compound	symmetry	theory	result
TaNbPd2	Pmmm	r2SCAN meta-GGA	shortest Pd–Pd bond length 2.78 angstrom; shortest Nb–Nb bond length 2.80 angstrom; shortest Ta–Ta bond length 2.80 angstrom
NaCoIO6	P312	r2SCAN shifted to the HSE06 gap	refractive index in the long-wavelength limit 2.05; ion-clamped dielectric constant 4.21; n at 589 nm 2.14; birefringence in the long-wavelength limit 0.274; birefringence at 589 nm 0.339; constringence 13